First-principles data

HSE06 on r2SCAN geometries gives an O atom (bonded to 1 In and 3 Zn; 3.99 Å from the defect) at an O vacancy holding two H (charge +2; as one H on metal and a hydroxyl; the missing O was bonded to 3 Zn; nearest metals Zn at 1.8 Å, Zn at 2.2 Å, Zn at 2.5 Å, Zn at 3.2 Å and In at 3.7 Å) in non-crystalline InGaZnO₄ formed by cooling at 270 kelvin per picosecond (remark: such values missed their lab check; a learned potential made the glass) a nuclear quadrupole coupling constant C_Q of ¹⁷O of -1.02 MHz.